Simulation summary

Q: What does r2SCAN give for MgPd8In2 [C2/m]?
A: The nearest neighbours (Pd–In) is 2.68 Å, the nearest neighbours (Mg–Pd) is 2.69 Å and the nearest neighbours (Pd–Pd) is 2.74 Å.

Task: estimate the r2SCAN result for Y3Cu2Ga3 [Cmcm].
Answer: nearest neighbours (Cu–Ga) 2.48 Å, nearest neighbours (Y–Cu) 3.01 Å and nearest neighbours (Y–Ga) 3.02 Å

Q: What does r²SCAN+rVV10 give for (NH4)2InF5 [C2/c]?
A: The nearest neighbours (N–H) is 1.03 Å, the nearest neighbours (H–F) is 1.71 Å and the nearest neighbours (In–F) is 2.06 Å.

Q: What does r2SCAN give for AgZn2Al [Pmmm]?
A: The nearest neighbours (Zn–Zn) is 2.63 Å and the nearest neighbours (Ag–Al) is 2.68 Å.

Task: estimate the r²SCAN+rVV10 result for C19H16O3 [P-1].
Answer: nearest neighbours (C–H) 1.08 Å, nearest neighbours (C–O) 1.22 Å and nearest neighbours (C–C) 1.37 Å

Q: What does r2SCAN give for La3Pt4Ge4 [Immm]?
A: The nearest neighbours (Pt–Ge) is 2.48 Å, the nearest neighbours (La–Ge) is 3.25 Å and the nearest neighbours (La–Pt) is 3.25 Å.

Task: estimate the r2SCAN result for ZnIn9Bi2 [P4/mmm].
Answer: nearest neighbours (In–In) 3.10 Å, nearest neighbours (Zn–In) 3.10 Å and nearest neighbours (In–Bi) 3.25 Å

Q: What does r2SCAN give for LiLaGeO4 [Pbcn]?
A: The nearest neighbours (Ge–O) is 1.75 Å, the nearest neighbours (Li–O) is 2.01 Å and the nearest neighbours (La–O) is 2.41 Å.

Q: What does r²SCAN+U give for Cu2NiIrO6 [P1]?
A: The nearest neighbours (Cu–O) is 1.88 Å, the nearest neighbours (Ir–O) is 1.91 Å and the nearest neighbours (Ni–O) is 1.98 Å.

Q: What does r²SCAN+rVV10 give for BaSrPtGe [R3m]?
A: The nearest neighbours (Pt–Ge) is 2.55 Å, the nearest neighbours (Sr–Ge) is 3.21 Å and the nearest neighbours (Ba–Pt) is 3.32 Å.

Q: What does r2SCAN give for Ca2Pd3Al9 [C2/c]?
A: The nearest neighbours (Pd–Al) is 2.57 Å and the nearest neighbours (Ca–Al) is 3.04 Å.

Task: estimate the r2SCAN result for Pd2RhSe4 [P-1].
Answer: nearest neighbours (Pd–Se) 2.49 Å and nearest neighbours (Rh–Se) 2.52 Å

Task: estimate the r²SCAN+rVV10 result for C15H10BrClO2S [P-1].
Answer: nearest neighbours (C–H) 1.08 Å, nearest neighbours (C–O) 1.36 Å, nearest neighbours (C–C) 1.37 Å, nearest neighbours (O–S) 1.50 Å, nearest neighbours (C–Cl) 1.74 Å and nearest neighbours (C–Br) 1.90 Å

Q: What does r2SCAN give for NaLu(CO3)2 [C2/c]?
A: The nearest neighbours (C–O) is 1.28 Å, the nearest neighbours (Lu–O) is 2.18 Å and the nearest neighbours (Na–O) is 2.38 Å.

Q: What does r²SCAN+rVV10 give for LaAsSe [Pnma]?
A: The nearest neighbours (As–As) is 2.58 Å and the nearest neighbours (La–Se) is 3.01 Å.

Task: estimate the r2SCAN result for La4ScGa5 [P4/mmm].
Answer: nearest neighbours (Ga–Ga) 2.83 Å, nearest neighbours (Sc–Ga) 2.94 Å and nearest neighbours (La–Ga) 3.23 Å

Task: estimate the r2SCAN result for KHC4O4Cl2 [P1].
Answer: nearest neighbours (H–O) 1.06 Å, nearest neighbours (C–O) 1.22 Å, nearest neighbours (C–C) 1.34 Å, nearest neighbours (C–Cl) 1.71 Å and nearest neighbours (K–O) 2.70 Å

Q: What does r2SCAN give for Sc16O15 [R-3m]?
A: The nearest neighbours (Sc–O) is 2.20 Å.

Q: What does r2SCAN give for TiTa2W5 [I4/mmm]?
A: The nearest neighbours (Ta–W) is 2.77 Å, the nearest neighbours (Ti–W) is 2.77 Å and the nearest neighbours (W–W) is 2.77 Å.

Q: What does r2SCAN give for K2PrNpO6 [Fm-3m]?
A: The nearest neighbours (Np–O) is 2.01 Å, the nearest neighbours (Pr–O) is 2.36 Å and the nearest neighbours (K–O) is 3.10 Å.

Q: What does r²SCAN+rVV10 give for KHgI3·H2O [Pna21]?
A: The nearest neighbours (O–H) is 0.97 Å, the nearest neighbours (Hg–I) is 2.73 Å, the nearest neighbours (K–O) is 2.74 Å and the nearest neighbours (H–I) is 2.82 Å.

Q: What does r2SCAN give for Ti2GaGe3 [Amm2]?
A: The nearest neighbours (Ga–Ge) is 2.59 Å, the nearest neighbours (Ge–Ge) is 2.59 Å and the nearest neighbours (Ti–Ge) is 2.64 Å.

Q: What does r²SCAN+rVV10 give for La6SbTe5 [C2/m]?
A: The nearest neighbours (La–Sb) is 3.19 Å and the nearest neighbours (La–Te) is 3.24 Å.

Q: What does r2SCAN give for Pd2AgCd3 [P4/mmm]?
A: The nearest neighbours (Pd–Cd) is 2.82 Å and the nearest neighbours (Ag–Cd) is 2.96 Å.